Computed values

Q: What does r²SCAN+rVV10 give for WSeTe (P63mc, #186)?
A: The volume is 23.0 Å³/atom.